compound, symmetry, method, CBM effective mass [m₀]
Rb2KCu3As2, R-3m, vdW-DF3-opt2, 0.42